formula, space group, theory, remark, result
"tantalum-doped WS2 with a dopant concentration of 10^20.62 cm⁻³, grown at 1100 °C with anion share 0.75 and a hydrogen partial pressure of 10^0 bar", -, VASP (PBEsol), "hydrogen from H2 or its compound with the anion, whichever gives it the lower chemical potential; in holes, at the solubility limit", log10 of the maximum achievable doping in cm⁻³ 20.97
monoclinic titanium oxydichloride, "C2/m, monoclinic", r2SCAN+rVV10, -, calculated smallest valence-to-conduction band separation at the same k-point 2.58 eV